First-principles data

Within PBEsol's harmonic phonons, Li2SeTeZn in R3m is found to have a ΔEg(ZPR) at fixed lattice constants of -80 meV and a phonon-induced band gap shift at 300 K excluding thermal expansion of -184 meV.